At the PET-OMAD-S (machine-learned potential) level, ZnHg5S5Se (P2, monoclinic) shows a V/N of 25 A^3/atom.